DFT results

hybrid DFT (HSE06) gives the Be_C defect in cubic C (No. 227) (charge +1, spin 3/2, about Td symmetry, nucleus: C with 4 C at 1.53 to 1.55 Å, 3.9 Å from the atom with the most spin, mean of 12 alike) an isotropic ¹³C hyperfine coupling constant of 4.47 MHz, a dipolar ¹³C hyperfine coupling constant T (A∥ = a_iso + 2T) of 1.82 MHz, a net unpaired spin inside the atomic Voronoi polyhedron of 0.038 electrons, a PAW-sphere s spin population of the atom of 0.003 electrons and a Np↑ − Np↓ in the atom's PAW sphere of 0.028 electrons.
r²SCAN molecular dynamics predicts that a recoiling In atom in InP (F-43m) (bonded to 4 P, 144-atom cell at 0 K, kicked about 3° off [111], 3° from pointing at a bonded neighbour, on a line that passes 0.1 Å from the P atom 2.5 Å ahead, one trajectory after a recoil of 11.9 eV) has an excess potential energy over the defect-free crystal at t = 7.73 fs of 0.71 eV, an excess potential energy over the defect-free crystal at t = 10.33 fs of 1.34 eV, an excess potential energy over the defect-free crystal at t = 15.84 fs of 2.99 eV, an excess potential energy over the defect-free crystal at t = 22.27 fs of 3.59 eV, an excess potential energy over the defect-free crystal at t = 32.81 fs of 3.11 eV and an excess potential energy over the defect-free crystal at t = 50.43 fs of 5.53 eV.
rev-vdW-DF2//r²SCAN+rVV10 predicts that the removal of one surface atom as MgF2(g) on fluorinated MgO(111) with 13.1 bridging F per nm² and 8.7 adsorbed HF per nm² (surface unit cell of 0.92 nm²) (remark: not checked against measurements; a rebuilt layer, which a real surface needn't reach; an upper bound) has an energy cost of removal at the easiest site found, with any ligands abstracted from the surface of 4.60 eV.
rev-vdW-DF2//r²SCAN+rVV10 predicts that the reaction AlEt3 → AlEt2* + Et* (dissociative adsorption) on Si(100)-p(2×2), bare, with buckled dimers (1.18 nm² surface cell) (remark: not checked against measurements) has a reactant adsorption energy (negative if bound) of -1.40 eV, an energy change on forming the product from the separated reactants of -2.81 eV and a ΔEr (separated reactants → product) at the best site found of -3.11 eV.